Simulation summary

ordered In0.5Al0.5P in #8, neutral In vacancy defect (VIn) (site 3 of 3), 36-site supercell, all Δμ = 0 relative to the elemental phases by r²SCAN+D3(BJ) (remark: doubtful: it includes the strain energy of another functional's geometry) -> formation energy E_f 3.80 eV
Ba3Zr2TiO9 in #164, neutral O vacancy defect (VO) (next to 2 Zr), 30-site supercell, all Δμ = 0 relative to the elemental phases by r²SCAN+D3(BJ) -> formation energy E_f 6.87 eV
Ca2Ir4Ga3Sn in #115, neutral Sn on the Ir site (SnIr) (site 2 of 3), 30-site supercell, all Δμ = 0 relative to the elemental phases by AM05 (remark: doubtful: it includes the strain energy of another functional's geometry) -> formation energy E_f 0.84 eV
AuCu4Sn in #216, neutral Au on the Sn site (AuSn), 24-site supercell, all Δμ = 0 relative to the elemental phases by optB88-vdW (remark: doubtful: it includes the strain energy of another functional's geometry) -> formation energy E_f -0.16 eV
ordered Zr0.5Ti0.5Te2 in #10, neutral Te vacancy defect (VTe) (next to 2 Ti and 1 Zr), 24-site supercell, all Δμ = 0 relative to the elemental phases by TM (remark: doubtful: it includes the strain energy of another functional's geometry) -> formation energy E_f 2.19 eV
Ru6ZnSi5 in #12, neutral Zn on the Ru site (ZnRu) (next to 6 Ru, 6 Si and 2 Zn), 24-site supercell, all Δμ = 0 relative to the elemental phases by BEEF-vdW (remark: doubtful: it includes the strain energy of another functional's geometry) -> formation energy E_f 2.25 eV
SrAu4As2 in #136, neutral As vacancy defect (VAs), 28-site supercell, all Δμ = 0 relative to the elemental phases by GAM (remark: doubtful: it includes the strain energy of another functional's geometry) -> formation energy E_f -0.10 eV
YCu3Ga2 in P63/mmc, neutral Cu vacancy (7-fold site), 36-atom cell, from the pure elements by PET-MAD-S 1.6 (machine-learned potential) -> formation energy E_f 0.69 eV
Sr2MgAu3Al4 in P-4m2, neutral Au vacancy (4-fold site), 30-atom cell, from the pure elements by hybrid DFT (HSE06) (remark: doubtful: it includes the strain energy of another functional's geometry) -> formation energy E_f 2.44 eV
HgZn3Se3Te in #156, neutral Se vacancy defect (VSe) (site 3 of 3), 32-site supercell, all Δμ = 0 relative to the elemental phases by DFT (r2SCAN) -> formation energy E_f 4.19 eV
AgCu2 in #8, neutral Cu on the Ag site (CuAg) (site 1 of 3), 36-atom supercell, Cu-rich conditions by r²SCAN+D3(BJ) -> formation energy E_f 0.38 eV
Pb2Sn4Se5Te in #156, neutral Pb self-interstitial (Pb_{i}), 36-site supercell, all Δμ = 0 relative to the elemental phases by AM05 (remark: doubtful: it includes the strain energy of another functional's geometry) -> formation energy E_f 1.38 eV
Zr7C2N5 in #12, neutral Zr vacancy defect (VZr) (site 3 of 4), 42-site supercell, all Δμ = 0 relative to the elemental phases by DFT (r2SCAN) -> formation energy E_f 5.72 eV
La5Pd2Ga in #69, neutral La vacancy defect (VLa) (14-fold site), 32-site supercell, all Δμ = 0 relative to the elemental phases by DFT (r2SCAN) -> formation energy E_f 0.87 eV
Pd5Al2 in #2, neutral Al vacancy defect (VAl), 28-atom supercell, Al-rich conditions by DFT-LDA (remark: doubtful: it includes the strain energy of another functional's geometry) -> formation energy E_f 3.74 eV
4H-GeC, neutral Ge on the C site (GeC) (site 1 of 2), 32-atom supercell, C-rich conditions by hybrid DFT (HSE06) (remark: doubtful: it includes the strain energy of another functional's geometry) -> formation energy E_f 2.59 eV
Y4Sc3InN8 in R3m, neutral N vacancy (site 1 of 8), 48-atom cell, from the pure elements by DFT (r2SCAN) (remark: doubtful) -> formation energy E_f 2.47 eV
TaWCN in #187, neutral N vacancy defect (VN), 32-site supercell, all Δμ = 0 relative to the elemental phases by DFT-LDA (remark: doubtful: it includes the strain energy of another functional's geometry) -> formation energy E_f 5.03 eV
Zr4Co7Ge3Si3 in #160, neutral Co vacancy defect (VCo) (12-fold site), 34-site supercell, all Δμ = 0 relative to the elemental phases by DFT (PBEsol) -> formation energy E_f 2.11 eV
AgSnBi in #166, neutral Sn vacancy defect (VSn), 24-site supercell, all Δμ = 0 relative to the elemental phases by vdW-DF-cx (remark: doubtful: it includes the strain energy of another functional's geometry) -> formation energy E_f 1.45 eV
ScGa3Al2N6 in #115, neutral Al vacancy defect (VAl), 48-site supercell, all Δμ = 0 relative to the elemental phases by DFT (PBEsol) -> formation energy E_f 8.56 eV
RuCo2Ni3Al6 in #107, neutral Ni vacancy defect (VNi) (site 2 of 3), 24-site supercell, all Δμ = 0 relative to the elemental phases by DFT (PBEsol) -> formation energy E_f 1.61 eV
Mo5RuPtAl in #25, neutral Ru vacancy defect (VRu), 32-site supercell, all Δμ = 0 relative to the elemental phases by PET-OMat-S (machine-learned potential) -> formation energy E_f 2.50 eV
MgCd5S2Se4 in R3, neutral Cd vacancy (next to 4 Se), 24-atom cell, from the pure elements by SevenNet-l3i5 (machine-learned potential) -> formation energy E_f 3.01 eV
Ba2RuN2 in #139, neutral Ru vacancy defect (VRu), 25-site supercell, all Δμ = 0 relative to the elemental phases by hybrid DFT (HSE06) (remark: doubtful: it includes the strain energy of another functional's geometry) -> formation energy E_f 3.20 eV
Ti2CF2, neutral F vacancy defect (VF) in a sheet, 45-site supercell, all Δμ = 0 relative to the elemental phases by r²SCAN+D3(BJ)-ATM -> formation energy E_f 5.84 eV
Hf5Te8 in #12, neutral B in an interstitial position (B_{i}), 26-atom supercell, Hf-rich conditions by DFT (PBEsol) -> formation energy E_f 1.84 eV
ScPtAu in #107, neutral Au on the Sc site (AuSc), 27-site supercell, all Δμ = 0 relative to the elemental phases by DFT (PBEsol) -> formation energy E_f 2.70 eV
Nb2Zn3Ga in R-3m, neutral Zn vacancy, 24-atom cell, from the pure elements by PET-OMAD-S (machine-learned potential) -> formation energy E_f 1.48 eV
SrYPb6 in #225, neutral Sr on the Pb site (SrPb), 32-site supercell, all Δμ = 0 relative to the elemental phases by DFT (PBEsol) -> formation energy E_f -0.18 eV
BaSrAg2Sb2 in #164, neutral Ag vacancy defect (VAg), 24-site supercell, all Δμ = 0 relative to the elemental phases by PET-OMat-S (machine-learned potential) -> formation energy E_f 0.41 eV
RbKCa2Sb2 in P4mm, neutral Rb-on-K antisite, 24-atom cell, from the pure elements by LAK (remark: doubtful: it includes the strain energy of another functional's geometry) -> formation energy E_f -0.05 eV